Computed values

1. BeReON₂H (112̄0) surface [R3m]: r2SCAN+rVV10 surface energy 2.96 J/m²
2. NiIrGe₂ (0 1 1) surface [Pmn2₁], spin polarisation off: r2SCAN+rVV10 surface energy 2.00 J/m²
3. Sr₅Cu₆O₈ (1 0 0) surface [Im3̄m]: r2SCAN surface energy 0.66 J/m²
4. MgV₂O₄ (0 0 1) surface [I4₁/amd]: r2SCAN (remark: may be polar) surface energy 1.43 J/m²
5. HfTa₂Co₂CuInSn₂ (0 1 0) surface [Amm2]: r2SCAN surface energy 1.32 J/m²
6. Sr₇ZnIr₁₆O₄₈ (1 1 1) surface [Cm]: r2SCAN (remark: may be polar) surface energy 0.84 J/m²
7. Sr₂PtO₃ (0 1 0) surface [Ama2]: r2SCAN+rVV10 surface energy 0.84 J/m²
8. HfCo2Si2 [I4/mmm], (001) surface, no spin: r2SCAN surface energy 2.18 J/m²